Relaxed structures from a DFT study of the reaction SiCl3* → SiCl2* + Cl* (further dissociation; following Si2Cl6 → SiCl3* + SiCl3*; the grafted Si is bonded to one O of the surface; SiCl3 = trichlorosilyl) on bare anatase TiO2(101)

They can include metastable forms and reference structures, such as a clean host or a free molecule. Learned potentials proposed many of the starting structures, and made any amorphous part.

A slab (Cl6O96Si2Ti48), relaxed in r2SCAN+rVV10 with the first 36 atoms held:
152
Lattice="11.3252 0 0 0 10.2475 0 0 0 30" pbc="T T F"
O 3.773 1.525 6
O 7.548 1.525 6
O 11.323 1.525 6
O 1.885 6.649 6
O 5.661 6.649 6
O 9.436 6.649 6
O 1.886 3.627 6.66
O 5.661 3.627 6.66
O 9.436 3.627 6.66
O 3.773 8.751 6.66
O 7.548 8.751 6.66
O 11.323 8.751 6.66
Ti 3.774 3.12 6.878
Ti 7.549 3.12 6.878
Ti 11.324 3.12 6.878
Ti 1.886 8.243 6.878
Ti 5.661 8.243 6.878
Ti 9.436 8.243 6.878
Ti 3.773 0.345 7.408
Ti 7.548 0.345 7.408
Ti 11.323 0.345 7.408
O 3.773 5.083 7.402
O 7.548 5.083 7.402
O 11.323 5.083 7.402
Ti 1.885 5.469 7.408
Ti 5.66 5.469 7.408
Ti 9.435 5.469 7.408
O 1.886 10.207 7.402
O 5.661 10.207 7.402
O 9.436 10.207 7.402
O 3.773 2.171 8.378
O 7.549 2.171 8.378
O 11.324 2.171 8.378
O 1.886 7.295 8.378
O 5.661 7.295 8.378
O 9.436 7.295 8.378
O 1.885 5.042 9.455
O 5.659 5.043 9.452
O 9.436 5.042 9.451
O 0 10.164 9.453
O 3.777 10.16 9.459
O 7.549 10.161 9.457
Ti 3.775 1.653 10.313
Ti 7.546 1.659 10.318
Ti 11.317 1.671 10.319
Ti 1.89 6.807 10.307
Ti 5.665 6.794 10.319
Ti 9.436 6.794 10.321
O 1.884 2.073 10.369
O 5.658 2.067 10.372
O 9.435 2.069 10.37
O 0.001 7.194 10.371
O 3.774 7.193 10.374
O 7.55 7.195 10.374
O 3.771 3.565 10.944
O 7.547 3.565 10.938
O 11.322 3.565 10.944
O 1.888 8.688 10.944
O 9.439 8.689 10.949
Ti 1.889 3.939 10.984
Ti 5.658 3.945 10.993
Ti 9.43 3.95 10.992
O 5.663 8.688 10.952
Ti 3.778 9.066 11.03
Ti 7.55 9.071 11.018
Ti 11.323 9.074 10.996
O 3.759 0.613 11.844
O 7.546 0.613 11.845
O 11.32 0.613 11.844
O 1.893 5.744 11.846
O 5.662 5.738 11.846
O 9.436 5.736 11.844
O 1.878 3.548 12.971
O 5.662 3.539 12.954
O 9.433 3.536 12.959
O 0.013 8.656 12.963
O 3.779 8.654 12.985
O 7.554 8.659 12.979
Ti 3.778 0.169 13.801
Ti 7.538 0.184 13.812
Ti 11.301 0.198 13.807
O 5.654 0.583 13.846
Ti 5.669 5.33 13.8
Ti 9.437 5.323 13.809
Ti 1.897 5.373 13.754
O 1.876 0.593 13.865
O 9.428 0.587 13.855
O 0.008 5.711 13.865
O 3.776 5.721 13.875
O 7.55 5.701 13.884
O 3.765 2.081 14.427
O 7.541 2.08 14.433
O 5.673 7.202 14.445
O 9.44 7.204 14.42
O 11.319 2.075 14.45
Ti 1.888 2.449 14.458
Ti 5.651 2.47 14.478
Ti 9.421 2.481 14.489
O 1.889 7.205 14.471
Ti 11.317 7.603 14.498
Ti 3.79 7.586 14.601
Ti 7.551 7.595 14.551
O 5.631 4.227 15.337
O 9.449 4.24 15.346
O 11.286 9.36 15.342
O 1.912 4.271 15.362
O 3.765 9.393 15.355
O 7.522 9.377 15.359
O 5.646 1.991 16.423
O 9.415 2 16.433
O 1.897 2.049 16.452
O 7.604 7.139 16.467
O 11.28 7.119 16.45
O 3.855 7.168 16.489
Ti 1.894 3.956 17.215
Ti 5.68 3.854 17.339
O 1.849 9.414 17.272
Ti 9.439 3.835 17.39
O 0.011 4.227 17.375
O 7.564 4.212 17.382
Ti 3.773 8.942 17.376
Ti 7.522 8.949 17.398
Ti 11.264 8.958 17.379
O 5.638 9.344 17.45
O 9.42 9.356 17.391
O 3.748 4.212 17.497
Ti 1.875 0.959 17.845
Ti 9.408 1.065 17.941
O 5.676 5.739 17.895
Ti 5.646 1.082 17.953
Ti 7.553 6.173 18.037
Ti 11.301 6.193 17.975
O 7.534 0.575 18.143
O 11.31 0.553 18.122
O 1.874 5.688 18.107
Ti 3.781 6.177 18.142
O 3.727 0.596 18.152
O 9.452 5.663 18.183
O 5.668 2.689 18.78
O 9.463 2.668 18.804
O 0.01 7.813 18.809
O 7.571 7.825 18.812
O 3.512 7.888 18.798
O 1.751 2.646 18.918
Si 1.54 2.809 20.517
Cl 6.973 5.358 20.525
Si 4.981 6.275 20.641
Cl 0.76 4.645 20.924
Cl 5.463 8.249 21.086
Cl 0.272 1.387 21.211
Cl 3.319 2.527 21.415
Cl 4.293 5.581 22.462

A slab (Cl6O96Si2Ti48), relaxed in r2SCAN+rVV10 with the first 36 atoms held:
152
Lattice="11.3252 0 0 0 10.2475 0 0 0 30" pbc="T T F"
O 3.773 1.525 6
O 7.548 1.525 6
O 11.323 1.525 6
O 1.885 6.649 6
O 5.661 6.649 6
O 9.436 6.649 6
O 1.886 3.627 6.66
O 5.661 3.627 6.66
O 9.436 3.627 6.66
O 3.773 8.751 6.66
O 7.548 8.751 6.66
O 11.323 8.751 6.66
Ti 3.774 3.12 6.878
Ti 7.549 3.12 6.878
Ti 11.324 3.12 6.878
Ti 1.886 8.243 6.878
Ti 5.661 8.243 6.878
Ti 9.436 8.243 6.878
Ti 3.773 0.345 7.408
Ti 7.548 0.345 7.408
Ti 11.323 0.345 7.408
O 3.773 5.083 7.402
O 7.548 5.083 7.402
O 11.323 5.083 7.402
Ti 1.885 5.469 7.408
Ti 5.66 5.469 7.408
Ti 9.435 5.469 7.408
O 1.886 10.207 7.402
O 5.661 10.207 7.402
O 9.436 10.207 7.402
O 3.773 2.171 8.378
O 7.549 2.171 8.378
O 11.324 2.171 8.378
O 1.886 7.295 8.378
O 5.661 7.295 8.378
O 9.436 7.295 8.378
O 1.884 5.04 9.459
O 5.658 5.043 9.452
O 9.437 5.041 9.451
O 0.001 10.165 9.452
O 3.777 10.162 9.459
O 7.549 10.162 9.455
Ti 3.772 1.654 10.312
Ti 7.545 1.663 10.317
Ti 11.318 1.673 10.319
Ti 1.891 6.801 10.31
Ti 5.665 6.795 10.318
Ti 9.437 6.795 10.32
O 1.883 2.074 10.371
O 5.657 2.068 10.372
O 9.434 2.071 10.37
O 0.003 7.193 10.371
O 3.774 7.192 10.375
O 7.551 7.195 10.372
O 3.769 3.566 10.947
O 7.546 3.566 10.941
O 11.323 3.564 10.95
O 1.889 8.688 10.942
O 5.663 8.689 10.95
O 9.44 8.689 10.946
Ti 1.888 3.941 10.995
Ti 5.656 3.946 10.992
Ti 9.43 3.951 10.993
Ti 0 9.074 10.992
Ti 3.777 9.065 11.03
Ti 7.551 9.071 11.012
O 3.754 0.614 11.845
O 7.545 0.613 11.842
O 11.32 0.614 11.844
O 5.664 5.739 11.844
O 9.438 5.738 11.843
O 1.896 5.74 11.851
O 1.877 3.543 12.989
O 5.653 3.541 12.952
O 9.434 3.54 12.96
O 0.016 8.658 12.957
O 3.779 8.656 12.984
O 7.556 8.659 12.973
Ti 3.771 0.173 13.798
Ti 7.536 0.189 13.807
Ti 11.301 0.204 13.802
O 5.65 0.586 13.843
Ti 5.671 5.333 13.797
Ti 9.441 5.325 13.81
Ti 1.901 5.361 13.767
O 1.873 0.598 13.875
O 9.427 0.59 13.855
O 0.011 5.712 13.861
O 3.778 5.719 13.877
O 7.553 5.704 13.878
O 3.761 2.08 14.445
O 7.539 2.084 14.42
O 5.675 7.204 14.442
O 9.442 7.206 14.42
O 11.315 2.075 14.459
Ti 1.885 2.452 14.493
Ti 5.649 2.471 14.473
Ti 9.419 2.485 14.488
O 1.893 7.205 14.468
Ti 7.554 7.599 14.539
Ti 11.323 7.603 14.486
Ti 3.79 7.585 14.599
O 5.644 4.233 15.334
O 9.456 4.247 15.348
O 3.759 9.391 15.35
O 11.284 9.358 15.334
O 1.912 4.276 15.381
O 7.521 9.376 15.352
O 5.659 1.997 16.41
O 9.392 2.014 16.429
O 11.299 7.119 16.441
O 1.871 2.055 16.489
O 7.604 7.135 16.463
O 3.856 7.167 16.49
Ti 1.909 3.948 17.246
Ti 5.688 3.87 17.331
O 1.842 9.424 17.267
Ti 9.449 3.841 17.395
O 0.019 4.227 17.393
O 7.571 4.226 17.385
Ti 7.519 8.947 17.391
Ti 3.777 8.953 17.361
Ti 11.253 8.966 17.357
O 5.643 9.337 17.436
O 9.414 9.359 17.371
O 3.759 4.245 17.471
Ti 1.862 0.937 17.886
Ti 5.649 1.086 17.936
Ti 9.392 1.07 17.929
O 5.682 5.746 17.919
Ti 7.556 6.18 18.027
Ti 11.306 6.203 17.968
O 3.746 0.597 18.119
O 7.53 0.568 18.145
O 11.286 0.574 18.091
O 1.867 5.671 18.193
O 9.462 5.668 18.192
Ti 3.774 6.194 18.151
O 5.682 2.696 18.761
O 9.459 2.666 18.805
O 0.002 7.827 18.795
O 7.584 7.826 18.809
O 3.481 7.913 18.786
O 1.898 2.69 18.927
Si 1.998 2.456 20.519
Cl 6.889 5.412 20.615
Si 4.946 6.403 20.626
Cl 1.607 0.432 20.686
Cl 5.476 8.381 21.004
Cl 3.838 2.731 21.258
Cl 0.628 3.561 21.493
Cl 4.109 5.852 22.439

A slab (Cl6O96Si2Ti48), relaxed in r2SCAN+rVV10 with the first 36 atoms held:
152
Lattice="11.3252 0 0 0 10.2475 0 0 0 30" pbc="T T F"
O 3.773 1.525 6
O 7.548 1.525 6
O 11.323 1.525 6
O 1.886 6.649 6
O 5.661 6.649 6
O 9.436 6.649 6
O 1.886 3.627 6.66
O 5.661 3.627 6.66
O 9.436 3.627 6.66
O 3.773 8.751 6.66
O 7.548 8.751 6.66
O 11.323 8.751 6.66
Ti 3.774 3.12 6.878
Ti 7.549 3.12 6.878
Ti 11.324 3.12 6.878
Ti 1.886 8.243 6.878
Ti 5.661 8.243 6.878
Ti 9.436 8.243 6.878
Ti 3.773 0.345 7.408
Ti 7.548 0.345 7.408
Ti 11.323 0.345 7.408
O 3.773 5.083 7.402
O 7.548 5.083 7.402
O 11.324 5.083 7.402
Ti 1.885 5.469 7.408
Ti 5.66 5.469 7.408
Ti 9.435 5.469 7.408
O 1.886 10.207 7.402
O 5.661 10.207 7.402
O 9.436 10.207 7.402
O 3.774 2.171 8.378
O 7.549 2.171 8.378
O 11.324 2.171 8.378
O 1.886 7.295 8.378
O 5.661 7.295 8.378
O 9.436 7.295 8.378
O 3.772 10.17 9.449
O 7.55 10.168 9.448
O 1.889 5.034 9.46
O 5.66 5.036 9.458
O 9.438 5.04 9.454
O 11.322 10.166 9.456
Ti 3.78 1.676 10.316
Ti 7.549 1.674 10.318
Ti 11.323 1.666 10.319
Ti 1.881 6.79 10.306
Ti 5.663 6.784 10.318
Ti 9.436 6.794 10.32
O 1.888 2.075 10.367
O 5.662 2.075 10.369
O 9.438 2.074 10.37
O -0.001 7.192 10.375
O 3.769 7.189 10.374
O 7.548 7.192 10.371
O 1.883 8.687 10.936
O 5.66 8.691 10.928
O 9.437 8.69 10.938
O 0.001 3.564 10.954
O 3.774 3.564 10.962
O 7.55 3.565 10.959
Ti 1.885 3.932 11.012
Ti 5.664 3.95 11.019
Ti 9.439 3.951 11
Ti 3.772 9.069 10.986
Ti 7.545 9.074 10.988
Ti 11.323 9.076 11.008
O 0.012 0.619 11.847
O 3.771 0.624 11.843
O 7.545 0.617 11.838
O 1.871 5.728 11.845
O 5.662 5.734 11.845
O 9.436 5.738 11.845
O 3.773 8.675 12.935
O 7.548 8.669 12.946
O 1.889 3.52 13.009
O 5.657 3.531 12.992
O 9.456 3.536 12.966
O 11.318 8.672 12.972
Ti 3.786 0.223 13.788
Ti 7.552 0.213 13.802
Ti 11.323 0.205 13.818
O 9.445 0.603 13.849
Ti 1.873 5.331 13.756
Ti 5.66 5.308 13.815
Ti 9.429 5.329 13.809
O 3.764 5.707 13.837
O 1.891 0.62 13.876
O 5.659 0.599 13.873
O 7.544 5.71 13.859
O 11.32 5.707 13.88
O 7.553 2.085 14.439
O 1.878 7.208 14.406
O 5.657 7.214 14.397
O 9.434 7.207 14.434
Ti 3.769 7.587 14.444
O 0.005 2.08 14.5
O 3.778 2.07 14.522
Ti 9.436 2.484 14.502
Ti 7.54 7.611 14.474
Ti 11.322 7.608 14.517
Ti 1.887 2.45 14.581
Ti 5.667 2.482 14.569
O 9.404 4.247 15.344
O 3.741 9.357 15.307
O 7.567 9.374 15.325
O 1.895 4.285 15.368
O 5.632 4.263 15.37
O 0.022 9.384 15.352
O 9.42 2.011 16.448
O 3.785 7.127 16.377
O 7.516 7.143 16.413
O 5.752 2.03 16.496
O 0.005 7.161 16.454
O 1.874 2.095 16.599
Ti 1.866 3.93 17.231
O 11.301 4.298 17.317
Ti 3.839 9 17.273
O 5.686 9.377 17.303
O 9.437 9.384 17.336
Ti 5.648 3.828 17.419
Ti 9.419 3.873 17.372
O 3.745 4.215 17.432
O 7.531 4.24 17.403
Ti 7.559 8.979 17.376
Ti 11.284 8.982 17.404
O 1.882 9.429 17.441
O 3.795 0.642 17.903
Ti 3.776 6.224 17.915
Ti 7.52 6.203 17.918
Ti 9.438 1.095 17.972
Ti 11.304 6.207 17.987
Ti 1.907 0.94 18.123
Ti 5.687 1.065 18.064
O 1.888 5.734 18.091
O 5.643 5.7 18.145
O 9.402 5.721 18.098
O 7.574 0.55 18.207
O 11.302 0.561 18.236
O 3.811 7.846 18.709
O 9.465 2.716 18.804
O 7.552 7.813 18.781
O 11.268 7.842 18.813
O 5.64 2.704 18.855
O 1.61 2.873 18.985
Si 1.261 3.467 20.442
Cl 5.175 10.15 20.388
Cl 11.296 5.098 20.451
Si 3 0.147 20.703
Cl 2.273 8.524 21.22
Cl 2.964 4.194 21.257
Cl 0.244 2.125 21.551
Cl 3.199 1.042 22.569

A slab (Cl6O96Si2Ti48), relaxed in r2SCAN+rVV10 with the first 36 atoms held:
152
Lattice="11.3252 0 0 0 10.2475 0 0 0 30" pbc="T T F"
O 3.773 1.525 6
O 7.548 1.525 6
O 11.323 1.525 6
O 1.885 6.649 6
O 5.661 6.649 6
O 9.436 6.649 6
O 1.886 3.627 6.66
O 5.661 3.627 6.66
O 9.436 3.627 6.66
O 3.773 8.751 6.66
O 7.548 8.751 6.66
O 11.323 8.751 6.66
Ti 3.774 3.12 6.878
Ti 7.549 3.12 6.878
Ti 11.324 3.12 6.878
Ti 1.886 8.243 6.878
Ti 5.661 8.243 6.878
Ti 9.436 8.243 6.878
Ti 3.773 0.345 7.408
Ti 7.548 0.345 7.408
Ti 11.323 0.345 7.408
O 3.773 5.083 7.402
O 7.548 5.083 7.402
O 11.323 5.083 7.402
Ti 1.885 5.469 7.408
Ti 5.66 5.469 7.408
Ti 9.435 5.469 7.408
O 1.886 10.207 7.402
O 5.661 10.207 7.402
O 9.436 10.207 7.402
O 3.773 2.171 8.378
O 7.549 2.171 8.378
O 11.324 2.171 8.378
O 1.886 7.295 8.378
O 5.661 7.295 8.378
O 9.436 7.295 8.378
O 0 10.17 9.45
O 7.547 10.168 9.448
O 1.883 5.034 9.461
O 5.659 5.039 9.455
O 9.437 5.035 9.459
O 3.775 10.165 9.456
Ti 3.775 1.666 10.32
Ti 7.548 1.673 10.319
Ti 11.318 1.675 10.315
Ti 1.892 6.79 10.306
Ti 5.662 6.794 10.32
Ti 9.435 6.783 10.319
O 1.884 2.074 10.367
O 5.659 2.074 10.37
O 9.435 2.075 10.369
O 0.003 7.188 10.375
O 3.773 7.191 10.376
O 7.549 7.192 10.372
O 1.889 8.687 10.936
O 5.661 8.69 10.938
O 9.438 8.69 10.929
O 3.771 3.564 10.955
O 7.547 3.565 10.959
O 11.323 3.564 10.962
Ti 1.886 3.932 11.012
Ti 9.433 3.949 11.02
Ti 5.658 3.951 11
Ti -0.001 9.068 10.986
Ti 3.774 9.076 11.008
Ti 7.552 9.074 10.988
O 0.001 0.624 11.843
O 3.76 0.619 11.847
O 7.552 0.617 11.839
O 1.901 5.728 11.845
O 5.662 5.738 11.846
O 9.435 5.734 11.846
O 0 8.675 12.935
O 7.549 8.669 12.947
O 1.884 3.519 13.009
O 5.643 3.536 12.966
O 9.441 3.53 12.992
O 3.78 8.671 12.972
Ti 3.774 0.205 13.818
Ti 7.544 0.214 13.802
Ti 11.312 0.223 13.787
Ti 1.901 5.333 13.756
Ti 5.67 5.33 13.808
Ti 9.439 5.307 13.816
O 0.008 5.707 13.839
O 1.882 0.62 13.876
O 5.653 0.602 13.85
O 9.439 0.6 13.873
O 3.777 5.706 13.88
O 7.554 5.709 13.86
O 7.544 2.085 14.439
O 1.894 7.208 14.406
O 5.663 7.207 14.434
O 9.441 7.214 14.397
Ti 0.002 7.588 14.445
O 3.768 2.08 14.501
O 11.321 2.07 14.523
Ti 5.659 2.486 14.503
Ti 3.775 7.607 14.517
Ti 7.557 7.612 14.473
Ti 1.884 2.451 14.579
Ti 9.428 2.48 14.569
O 5.693 4.246 15.345
O 0.031 9.356 15.307
O 7.53 9.373 15.325
O 1.878 4.285 15.368
O 9.465 4.263 15.371
O 3.75 9.383 15.353
O 5.678 2.011 16.45
O 7.581 7.142 16.413
O 11.312 7.127 16.378
O 9.346 2.029 16.496
O 3.767 7.161 16.454
O 1.9 2.095 16.599
Ti 1.908 3.93 17.231
O 3.797 4.298 17.318
Ti 11.258 9 17.273
O 5.66 9.385 17.336
O 9.412 9.378 17.303
Ti 9.451 3.829 17.419
Ti 5.679 3.873 17.372
O 0.027 4.215 17.432
O 7.566 4.241 17.402
Ti 3.814 8.982 17.404
Ti 7.538 8.979 17.376
O 1.891 9.431 17.44
O 11.303 0.642 17.905
Ti 7.577 6.204 17.919
Ti 11.321 6.224 17.916
Ti 5.66 1.095 17.974
Ti 3.794 6.208 17.988
Ti 1.865 0.941 18.121
Ti 9.41 1.065 18.063
O 1.885 5.733 18.093
O 5.695 5.721 18.1
O 9.454 5.7 18.147
O 7.524 0.55 18.208
O 3.795 0.561 18.237
O 11.287 7.847 18.709
O 5.634 2.717 18.805
O 3.829 7.842 18.813
O 7.545 7.814 18.782
O 9.458 2.704 18.854
O 2.161 2.872 18.986
Si 2.512 3.466 20.442
Cl 9.923 10.148 20.39
Cl 3.802 5.097 20.452
Si 0.772 0.143 20.704
Cl 1.5 8.52 21.221
Cl 0.81 4.192 21.259
Cl 3.529 2.123 21.549
Cl 0.576 1.039 22.57

A slab (Cl6O96Si2Ti48), relaxed in r2SCAN+rVV10 with the first 36 atoms held:
152
Lattice="11.3252 0 0 0 10.2475 0 0 0 30" pbc="T T F"
O 3.773 1.525 6
O 7.548 1.525 6
O 11.323 1.525 6
O 1.885 6.649 6
O 5.661 6.649 6
O 9.436 6.649 6
O 1.886 3.627 6.66
O 5.661 3.627 6.66
O 9.436 3.627 6.66
O 3.773 8.751 6.66
O 7.548 8.751 6.66
O 11.323 8.751 6.66
Ti 3.774 3.12 6.878
Ti 7.549 3.12 6.878
Ti 11.324 3.12 6.878
Ti 1.886 8.243 6.878
Ti 5.661 8.243 6.878
Ti 9.436 8.243 6.878
Ti 3.773 0.345 7.408
Ti 7.548 0.345 7.408
Ti 11.323 0.345 7.408
O 3.773 5.083 7.402
O 7.548 5.083 7.402
O 11.323 5.083 7.402
Ti 1.885 5.469 7.408
Ti 5.66 5.469 7.408
Ti 9.435 5.469 7.408
O 1.886 10.207 7.402
O 5.661 10.207 7.402
O 9.436 10.207 7.402
O 3.773 2.171 8.378
O 7.549 2.171 8.378
O 11.324 2.171 8.378
O 1.886 7.295 8.378
O 5.661 7.295 8.378
O 9.436 7.295 8.378
O 1.886 5.039 9.453
O 5.663 5.039 9.457
O 9.434 5.036 9.456
O 0 10.159 9.457
O 3.774 10.156 9.465
O 7.547 10.163 9.456
Ti 3.781 1.641 10.312
Ti -0.001 1.672 10.295
Ti 7.539 1.664 10.314
Ti 1.896 6.799 10.298
Ti 5.66 6.784 10.316
Ti 9.43 6.795 10.297
O 1.886 2.055 10.388
O 5.66 2.057 10.392
O 9.436 2.058 10.386
O 3.773 7.182 10.392
O 7.55 7.182 10.391
O 11.324 7.184 10.387
O 3.773 3.564 10.939
O 7.549 3.564 10.943
O 11.323 3.563 10.931
O 1.886 8.686 10.948
O 5.662 8.688 10.949
O 9.437 8.687 10.939
Ti 1.894 3.927 10.982
Ti 5.655 3.944 11.005
Ti 9.434 3.926 10.989
Ti 11.323 9.048 10.991
Ti 3.777 9.057 11.038
Ti 7.544 9.065 10.998
O 3.774 0.6 11.861
O 7.55 0.609 11.858
O 11.318 0.61 11.854
O 1.89 5.737 11.851
O 5.654 5.732 11.859
O 9.442 5.729 11.853
O 1.871 3.527 12.963
O 5.665 3.529 12.975
O 9.446 3.515 12.991
O 0.001 8.644 12.989
O 3.77 8.635 13.009
O 7.555 8.649 12.968
Ti 11.322 0.226 13.725
Ti 9.419 5.347 13.728
Ti 1.914 5.355 13.727
Ti 3.792 0.142 13.791
Ti 7.52 0.19 13.786
Ti 5.659 5.317 13.796
O 1.886 0.566 13.882
O 5.657 0.559 13.891
O 9.434 0.568 13.905
O 3.774 5.685 13.914
O 7.55 5.694 13.877
O 11.324 5.698 13.901
O 3.776 2.079 14.412
O 7.545 2.063 14.454
O 11.322 2.061 14.479
Ti 1.914 2.426 14.452
Ti 9.423 2.425 14.493
Ti 5.651 2.476 14.507
O 1.887 7.184 14.491
O 5.66 7.19 14.46
O 9.437 7.193 14.457
Ti 0.001 7.543 14.488
Ti 7.537 7.589 14.493
Ti 3.784 7.568 14.634
O 1.903 4.236 15.346
O 5.685 4.218 15.383
O 9.394 4.244 15.38
O 7.516 9.345 15.367
O 0.013 9.385 15.373
O 3.776 9.363 15.398
O 7.539 7.111 16.444
O 1.969 1.999 16.457
O 5.628 1.971 16.456
O 9.394 2.012 16.545
O 11.308 7.166 16.531
O 3.808 7.123 16.554
Ti 1.955 3.945 17.161
Ti 9.401 3.897 17.183
Ti 11.317 9.026 17.163
O 11.319 4.298 17.303
Ti 7.49 8.942 17.332
O 9.421 9.399 17.338
Ti 5.655 3.825 17.372
O 3.753 4.145 17.441
Ti 3.802 8.835 17.364
O 1.882 9.317 17.416
O 7.58 4.122 17.507
O 5.655 9.331 17.474
Ti 1.938 0.953 17.884
Ti 9.411 0.94 17.993
Ti 5.627 1.076 17.982
O 1.873 5.721 18.02
Ti 11.315 6.07 17.968
Ti 7.535 6.185 17.965
O 0.022 0.473 18.116
O 7.554 0.589 18.149
O 5.688 5.663 18.103
O 9.42 5.656 18.093
O 3.734 0.592 18.202
Ti 3.794 6.13 18.364
O 1.459 2.647 18.843
O 5.66 2.654 18.827
O 7.579 7.787 18.795
O 3.764 7.842 18.91
O 9.987 2.624 18.978
O 11.056 7.809 19.002
Si 0.097 2.884 19.71
Cl 0.14 4.844 20.373
Cl 3.714 5.205 20.434
Si 10.58 8.267 20.473
Cl 9.383 9.96 20.45
Cl 0.314 1.857 21.439
Cl 9.382 6.968 21.457
Cl 0.905 8.637 21.573

A slab (Cl6O96Si2Ti48), relaxed in r2SCAN+rVV10 with the first 36 atoms held:
152
Lattice="11.3252 0 0 0 10.2475 0 0 0 30" pbc="T T F"
O 3.773 1.525 6
O 7.548 1.525 6
O 11.323 1.525 6
O 1.886 6.649 6
O 5.661 6.649 6
O 9.436 6.649 6
O 1.886 3.627 6.66
O 5.661 3.627 6.66
O 9.436 3.627 6.66
O 3.773 8.751 6.66
O 7.548 8.751 6.66
O 11.323 8.751 6.66
Ti 3.774 3.12 6.878
Ti 7.549 3.12 6.878
Ti 11.324 3.12 6.878
Ti 1.886 8.243 6.878
Ti 5.661 8.243 6.878
Ti 9.436 8.243 6.878
Ti 3.773 0.345 7.408
Ti 7.548 0.345 7.408
Ti 11.323 0.345 7.408
O 3.773 5.083 7.402
O 7.548 5.083 7.402
O 11.324 5.083 7.402
Ti 1.885 5.469 7.408
Ti 5.66 5.469 7.408
Ti 9.435 5.469 7.408
O 1.886 10.207 7.402
O 5.661 10.207 7.402
O 9.436 10.207 7.402
O 3.774 2.171 8.378
O 7.549 2.171 8.378
O 11.324 2.171 8.378
O 1.886 7.295 8.378
O 5.661 7.295 8.378
O 9.436 7.295 8.378
O 9.437 5.033 9.445
O 1.886 5.035 9.459
O 5.66 5.037 9.455
O 0.001 10.159 9.463
O 3.773 10.164 9.457
O 7.546 10.165 9.454
Ti 0.004 1.647 10.312
Ti 3.777 1.662 10.317
Ti 7.54 1.662 10.315
Ti 1.888 6.793 10.304
Ti 5.659 6.787 10.315
Ti 9.436 6.807 10.284
O 1.885 2.057 10.39
O 5.66 2.058 10.39
O 9.438 2.058 10.377
O -0.001 7.179 10.391
O 3.772 7.185 10.389
O 7.549 7.183 10.389
O 0.001 3.564 10.939
O 3.772 3.562 10.947
O 7.548 3.564 10.939
O 1.884 8.687 10.94
O 5.661 8.69 10.941
O 9.437 8.686 10.932
Ti 1.885 3.932 10.994
Ti 5.66 3.945 10.998
Ti 9.44 3.918 10.965
Ti 0.001 9.055 11.023
Ti 3.774 9.065 10.999
Ti 7.546 9.065 10.996
O 9.438 5.726 11.83
O 3.772 0.611 11.861
O 7.557 0.611 11.859
O 11.317 0.604 11.866
O 1.89 5.726 11.857
O 5.654 5.725 11.855
O 1.879 3.512 12.999
O 5.663 3.517 12.982
O 9.443 3.505 12.975
O 11.32 8.634 12.99
O 3.762 8.652 12.964
O 7.564 8.652 12.961
Ti 1.887 5.338 13.748
Ti 9.438 5.386 13.684
Ti 0.005 0.15 13.79
Ti 3.785 0.187 13.795
Ti 7.529 0.184 13.793
Ti 5.66 5.309 13.793
O 1.884 0.578 13.898
O 5.66 0.57 13.885
O 9.439 0.568 13.923
O -0.001 5.686 13.885
O 3.772 5.667 13.899
O 7.549 5.687 13.867
O 5.657 7.194 14.399
O 3.772 2.063 14.484
O 7.559 2.063 14.473
O 11.316 2.063 14.501
Ti 1.881 2.431 14.5
Ti 9.441 2.429 14.462
Ti 5.662 2.474 14.513
O 1.89 7.183 14.451
O 9.436 7.188 14.46
Ti 3.777 7.578 14.482
Ti 7.534 7.58 14.479
Ti 0.008 7.555 14.575
O 9.432 4.285 15.329
O 1.872 4.243 15.409
O 5.675 4.217 15.402
O 0.028 9.341 15.366
O 3.779 9.325 15.363
O 7.512 9.329 15.36
O 3.816 7.073 16.438
O 7.47 7.07 16.431
O 1.864 1.994 16.522
O 5.705 1.96 16.458
O 0.031 7.086 16.533
O 9.428 2.079 16.638
Ti 9.459 4.027 17.089
Ti 1.862 3.927 17.236
Ti 0.031 8.797 17.312
Ti 3.802 8.888 17.339
Ti 7.481 8.876 17.337
O 9.443 9.32 17.251
Ti 5.659 3.792 17.386
O 1.878 9.327 17.393
O 5.658 9.276 17.44
O 3.76 4.119 17.494
O 7.582 4.134 17.519
O 11.297 4.137 17.497
Ti 9.455 0.786 17.87
Ti 1.899 0.909 17.913
O 3.777 0.536 18.047
Ti 5.675 1.03 17.957
O 9.419 5.718 18.043
Ti 3.786 6.138 17.956
Ti 7.52 6.143 17.953
O 1.898 5.659 18.099
O 7.579 0.471 18.176
O 11.292 0.555 18.208
O 5.657 5.617 18.168
Ti 11.315 6.128 18.321
O 5.665 2.578 18.847
O 3.753 7.748 18.797
O 7.579 7.752 18.797
O 11.285 7.856 18.871
O 1.831 2.578 19.013
Cl 9.06 2.648 19.777
Cl 11.293 5.32 20.492
Si 1.822 2.317 20.595
Cl 2.403 0.344 20.78
Cl 9.946 10.093 21.13
O 0.348 2.319 21.271
Si 10.164 1.839 21.359
Cl 3.051 3.532 21.609
Cl 9.308 2.502 23.042
